Within r2SCAN meta-GGA, Cu2PtAl in F-43m is found to have an average volume per atom of 13.1 A^3/atom.

Within r2SCAN+rVV10, K2TeSe3 in P21/c is found to have an average QTAIM charge of K of 0.81 e, an average QTAIM charge of Te of 0.80 e and an average QTAIM charge of Se of -0.80 e.